Simulation summary

Crystal  Symmetry  Case  Functional  Remark  Result
GaAs  F-43m  Sb migration by the interstitial mechanism, zinc-blende, charge +1  HSE06  -  migration barrier (in all three dimensions) 0.92 eV
anatase TiO2  -  vacancy-mediated Ge diffusion on the Ti sublattice, net charge -4  HSE06  The r2SCAN search in 96 sites also met a path whose top is at only about 2.0 eV  migration barrier (within the (1 0 -1) plane) 2.35 eV; top of the highest hop in which the guest moves 2.35 eV
MgS  -  S migration by the vacancy mechanism, rock-salt, charge +2  RPA+ on HSE06's orbitals  not checked against measurements  migration barrier (one hop, over the shortest distance, 3.68 Å) 1.85 eV
CdInPSe  R3m  migration of the Se interstitial, path: the easiest  r2SCAN+rVV10 on a learned potential's paths  -  migration barrier 0.71 eV
polar orthorhombic HfO2  -  migration of the Ru interstitial, doubly positive  HSE06  this method missed its lab check  migration barrier (along [0 0 1]) 3.81 eV
defect chalcopyrite ZnIn2Te4  -  migration of the Zn interstitial, ion charge: 2, path: the easiest  HSE06 on a learned potential's paths  -  migration barrier 1.81 eV
zinc-blende ZnS  -  vacancy-mediated Cl diffusion on the S sublattice, singly positive  r²SCAN  this method missed its lab check  migration barrier (in all three dimensions) 2.66 eV
ordered zinc-blende Si0.5Ge0.5  -  migration of the N interstitial, singly negative  r²SCAN  -  migration barrier (in all three dimensions) 1.21 eV
trigonal Te  P3_121  Te vacancy hopping, path: the easiest  HSE06 on a learned potential's paths  -  migration barrier 0.31 eV
zinc-blende ZnTe  -  migration of the Ar interstitial, net charge 0  HSE06  this method missed its lab check  migration barrier (in all three dimensions) 0.91 eV
rhombohedral LaAlO3  -  migration of the Ag interstitial, doubly positive, unpaired electrons: 1  RPA+ on r2SCAN's orbitals  The program warned of lost_moment; this method missed its lab check  migration barrier (in all three dimensions) 1.87 eV
bulk 2H-WS2  -  migration of the Mo interstitial, net charge 0  HSE06  r2SCAN's barrier changed by -0.24 eV from the smaller supercell to the larger, so it may not be converged in the cell's size; In r2SCAN, at the lowest form or the saddle, the supercell's whole layers have slid past each other by 0.3 Å, which one atom in a real crystal can't cause, so the real barrier may differ  migration barrier (within the (0 0 1) plane) 0.55 eV
wurtzite GaN  -  vacancy-mediated Hf diffusion on the Ga sublattice, doubly negative  HSE06  this method missed its lab check  migration barrier (within the (0 0 1) plane) 2.58 eV
ordered zinc-blende In0.5Ga0.5As  -  migration of the Cl interstitial, singly negative  HSE06  The lowest form's or the saddle's largest moves, in the smaller cell and then in HSE06, add up to over 0.8 Å, so HSE06's value is less sure; not checked against measurements  migration barrier (within the (0 0 1) plane) 0.54 eV
bixbyite Y2O3  -  migration of the Ag interstitial, singly positive  RPA+ on r2SCAN's orbitals  this method missed its lab check  migration barrier (in all three dimensions) 0.53 eV
Si  -  Cu migration by the interstitial mechanism, diamond-cubic, charge 0, unpaired electrons: 1  HSE06  At the lowest form or the saddle a carrier is only weakly bound, and spreads over much of the supercell  migration barrier (in all three dimensions) 0.24 eV
3C-SiC  -  migration of the Cu interstitial, singly positive  HSE06  this method missed its lab check  migration barrier (in all three dimensions) 1.69 eV
YScO3  Ibca  O vacancy hopping, ion charge: -2, path: the easiest  HSE06 on a learned potential's paths  -  migration barrier 0.87 eV
ZrPtSi  Pnma  migration of the Pt interstitial, path: the easiest  r2SCAN on a learned potential's paths  -  migration barrier 1.55 eV
BN  F-43m  In migration by the interstitial mechanism, zinc-blende, charge +3  HSE06  In r2SCAN a form with the displaced host atom further from the guest, or the host further rearranged, lies up to 0.3 eV below the lowest compact form  migration barrier (in all three dimensions) 4.91 eV
zinc-blende GaSb  -  migration of the F interstitial, singly negative  r²SCAN  -  migration barrier (in all three dimensions) 0.68 eV
zinc-blende AlAs  -  migration of the Zn interstitial, net charge 0  RPA+ on r2SCAN's orbitals  -  migration barrier (in all three dimensions) 1.04 eV
Gd3Sc5O12  Ia-3d  O vacancy hopping, ion charge: -2, path: the easiest  HSE06 on a learned potential's paths  -  migration barrier 0.33 eV
bixbyite In2O3  -  migration of the Hf interstitial, net charge +4  r²SCAN  In r2SCAN a form with the displaced host atom further from the guest, or the host further rearranged, lies up to 0.9 eV below the lowest compact form  migration barrier (in all three dimensions) 1.60 eV